DFT results

Crystal, System, Theory, Remark, Reaction energy from total electronic energies [eV], Gibbs free energy change at 200 °C for gaseous reactants and products each at 1 bar [eV], Gibbs free energy change at 300 °C for gaseous reactants and products each at 1 bar [eV], Gibbs free energy change at 400 °C for gaseous reactants and products each at 1 bar [eV]
the reaction Mo(CH2CHCHCH2)3(g) + 16/3 O3(g) → Mo(s) + CH2CHCHCH2(g) + 8 CO2(g) + 6 H2(g), -, rev-vdW-DF2, "this method missed its lab check, putting depositions too far uphill", -39.09, -45.43, -46.58, -47.73
reaction Ru(dmbd)(CO)3(g) + 3 CH3OH(g) → Ru(s) + dmbd(g) + 3/2 CO2(g) + 3 HCHO(g) + 3/2 CH4(g), "dmbd: 2,3-dimethylbutadiene", RPBE//rev-vdW-DF2, "this method missed its lab check, putting depositions too far uphill", 0.59, -1.59, -1.97, -2.34
reaction Rh(acac)3(g) + 9 HCHO(g) → Rh(s) + 9/2 C2H4(g) + 15 CO(g) + 21/2 H2(g), acac: acetylacetonate, rev-vdW-DF2, "this method missed its lab check, putting depositions too far uphill", 14.12, -2.14, -4.98, -7.81
reaction Mo(CO)6(g) + Si2Cl6(g) + 3 H2(g) → MoSi2(s) + 6 CO(g) + 6 HCl(g), -, RPBE//rev-vdW-DF2, "this method missed its lab check, putting depositions too far uphill", 7.16, 2.00, 0.99, 0.01